First-principles data

Zr$_{3}$GeP (Cmcm, No. 63) / DFT (r2SCAN) / maximum ρλ over the transport axes: 29.3 ×10⁻¹⁶ Ω m²
SmCoSi$_{2}$ (Cmcm, No. 63) / DFT (r2SCAN) / maximum ρλ over the transport axes: 35.2 ×10⁻¹⁶ Ω m²
La4GeAs2Te (P2/m) / r2SCAN+rVV10 / maximum ρλ over the transport axes: 136 ×10⁻¹⁶ Ω m²
Sc2MgRh3 (P4/mmm) / DFT (r2SCAN) / maximum ρλ over the transport axes: 17.2 ×10⁻¹⁶ Ω m²
Co$_{3}$Be$_{2}$Ge (P-3m1, No. 164) / DFT (r2SCAN) / maximum ρλ over the transport axes: 12.2 ×10⁻¹⁶ Ω m²
PdAg$_{3}$Au$_{2}$ (P6/mmm, No. 191) / DFT (r2SCAN) / maximum ρλ over the transport axes: 17.7 ×10⁻¹⁶ Ω m²
Sc$_{3}$AuO (I4/mcm, No. 140) / DFT (r2SCAN) / maximum ρλ over the transport axes: 41.7 ×10⁻¹⁶ Ω m²
La$_{2}$YBi$_{3}$ (P-3m1, No. 164) / r2SCAN+rVV10 / maximum ρλ over the transport axes: 130 ×10⁻¹⁶ Ω m²
YZnGa$_{5}$ (P4/mmm, No. 123) / DFT (r2SCAN) / maximum ρλ over the transport axes: 14.2 ×10⁻¹⁶ Ω m²
Ti$_{2}$Nb$_{8}$Rh (C2/m, No. 12) / DFT (r2SCAN) / maximum ρλ over the transport axes: 10.2 ×10⁻¹⁶ Ω m²
Sc$_{4}$BiP$_{2}$ (Cmcm, No. 63) / DFT (r2SCAN) / maximum ρλ over the transport axes: 88.5 ×10⁻¹⁶ Ω m²
Ca$_{2}$RhIr$_{3}$Sn$_{4}$ (P-4m2, No. 115) / DFT (r2SCAN) / maximum ρλ over the transport axes: 53.0 ×10⁻¹⁶ Ω m²